Simulation summary

formula & symmetry & method & calculated density [g cm⁻³] & mean distance to the closest neighbouring atom [angstrom] & a-axis length [angstrom] & length of lattice vector b [angstrom] & lattice constant c [angstrom] & lattice angle β of the conventional cell [deg] \\
\hline
monoclinic GaAl$_3$In$_2$As$_4$P$_2$ & No. 8 & HSE & 4.311 & 2.467 & 21.20 & 4.064 & 7.032 & 109.3 \\